compound	symmetry	theory	result
RaYbSi4N7	P63mc	r²SCAN	distance to the next valence band of its spin 0.00 eV
Li4NiO7Si2	P1, #1	r²SCAN+U	distance to the next valence band of its spin 0.06 eV
Ce3(BO3)2Cl3	P63/m	r²SCAN+U	distance to the next valence band of its spin 0.00 eV; distance to the valence top of the other spin 2.16 eV
double perovskite Ca3O6Re	-	r²SCAN	distance to the next valence band of its spin 0.00 eV
CsK2O2Pd	Pnnm, #58	r²SCAN+rVV10	distance to the next valence band of its spin 0.00 eV
AsCl3EuSr2	P4/mmm, #123	r²SCAN+rVV10	distance to the next valence band of its spin 0.00 eV
CuC2O2N2H10Cl2	P-1	r²SCAN+rVV10	distance to the next valence band of its spin 0.02 eV
manganese orthostannate	Pbam, #55	r²SCAN+U	distance to the next valence band of its spin 0.00 eV